First-principles data

With SCAN, we obtain for CaPbC2O6 (space group No. 148) a hole mass (harmonic mean over directions) of 3.093 m_e and a median energy of the optical transitions of 8.204 eV.